{"compound": "a-In–Ga–Zn–O with cation ratio In:Ga:Zn = 2:1:2", "system": "O atom (bonded to 2 In and 1 Ga; to 3 In and 1 Ga without the defect; 3.51 Å from the defect) at interstitial H (charge -1; as a hydroxyl; nearest metals Zn at 2.3 Å, Zn at 2.4 Å, In at 2.5 Å, In at 2.7 Å and In at 3.3 Å)", "method": "LAK on r²SCAN geometries", "remark": "such values missed their lab check; a learned potential made the glass; metals trap two of the electrons, and in HSE06 such forms are almost never as stable as charge +1; includes a lasting rearrangement of the glass; the sign means little, as η is near 1", "nuclear quadrupole coupling constant C_Q of ¹⁷O [MHz]": 3.73}
{"compound": "a-In–Ga–Zn–O with cation ratio In:Ga:Zn = 1:3:2", "system": "O atom (bonded to 3 Ga and 1 Zn; 3.37 Å from the defect) at an O vacancy holding two H (charge 0; as two H on metals; the missing O was bonded to 2 Ga and 1 Zn; nearest metals Ga at 1.7 Å, Zn at 2.0 Å, Ga at 2.0 Å, Ga at 3.1 Å and In at 3.4 Å)", "method": "LAK on r²SCAN geometries", "remark": "such values missed their lab check; a learned potential made the glass", "nuclear quadrupole coupling constant C_Q of ¹⁷O [MHz]": -1.08}
{"compound": "low-density a-InGaZnO4 (ρ = 5.53 g/cm³)", "system": "O atom (bonded to 2 Ga at 1.76 to 1.79 Å), melt-quench model no. 5, without defects", "method": "HSE06 on r²SCAN geometries", "remark": "such values missed their lab check; a learned potential made the glass", "nuclear quadrupole coupling constant C_Q of ¹⁷O [MHz]": -6.90}
{"compound": "amorphous In-Ga-Zn oxide (In:Ga:Zn = 3:1:1)", "system": "O atom (bonded to 1 In, 1 Ga and 1 Zn; to 1 In and 2 Ga without the defect; 3.77 Å from the defect) at interstitial H (charge -1; as a hydroxyl; nearest metals Zn at 2.5 Å, Ga at 2.5 Å, Zn at 2.5 Å, In at 2.6 Å and In at 2.8 Å)", "method": "DFT (r2SCAN)", "remark": "such values missed their lab check; a learned potential made the glass; it may ionize in a larger cell; metals trap two of the electrons, and in HSE06 such forms are almost never as stable as charge +1; includes a lasting rearrangement of the glass; the sign means little, as η is near 1", "nuclear quadrupole coupling constant C_Q of ¹⁷O [MHz]": -4.01, "asymmetry parameter of the nuclear quadrupole interaction": 0.91}